CaMnO2 (P21/m) | r2SCAN+U | magnetic moment 0.0 Bohr magnetons per atom
(CH$_{3}$NH$_{3}$)$_{2}$NaRuBr$_{6}$ (C2/m) | r2SCAN+rVV10 | electron DOS mass m$_{de}$ 3.2 mₑ | N$_{C}$ (300 K) 1.5e+20 per cm³ | splitting between the lowest CB and the next like-spin CB 1.31 eV | separation between E$_{c}$↑ and E$_{c}$↓ 1.02 eV | hole effective mass 3.8 mₑ | hole density-of-states effective mass 3.0 mₑ
Tl$_{2}$WO$_{4}$ (P$\bar{3}$m1) | r²SCAN | effective mass of conduction electrons within the a–b plane 0.98 mₑ | effective electron mass in the c direction 1.5 mₑ
Pb3(PO4)2 (C2/c) | r²SCAN | 6s-projected electron count per Pb site in the occupied bands 1.9 | centre of gravity of the occupied Pb 6s states with respect to the top of the valence band -5.04 eV | 6p-projected electron count per Pb site in the occupied bands 0.9 | centre of gravity of the occupied Pb 6p states with respect to the top of the valence band -3.39 eV | 3p-projected electron count per P site in the occupied bands 1.0 | centre of gravity of the occupied P 3p states with respect to the top of the valence band -5.00 eV